Calculations on monoclinic BCaH₇Sr (P2₁/c) with DFT-r2SCAN yield a formation energy of -0.5 eV/atom.